Computed values

- TiPt2In (P4/mmm): PET-MAD-S 1.6 (machine-learned potential) lowest optical phonon at the zone centre (negative if imaginary) 48.68 cm⁻¹
- trigonal HfN3TiW (P-3m1): GGA-PBEsol lowest optical phonon at the zone centre (negative if imaginary) 77.77 cm⁻¹